Within r²SCAN, amorphous La2Si2O7 with one added Ni atom (charge +3 e, most stable site in each amorphous cell, cell-averaged) (remark: this method missed its lab check; a learned potential made the glass) is found to have a shortest interatomic distance from Ni of 1.81 Å.